{"formula": "Ca4GeTe4Se", "sg": "I4, No. 79", "xc": "DFT-HSE06", "formation energy referenced to the I4 phases of Ca4GeSe5 and Ca4GeTe5 [meV atom⁻¹]": 9.459}
{"formula": "Ca4GeTe3Se2", "sg": "P1, No. 1", "xc": "revTPSS", "remark": "doubtful: it includes the strain energy of another functional's geometry", "formation energy referenced to the I4 phases of Ca4GeSe5 and Ca4GeTe5 [meV atom⁻¹]": 23.38}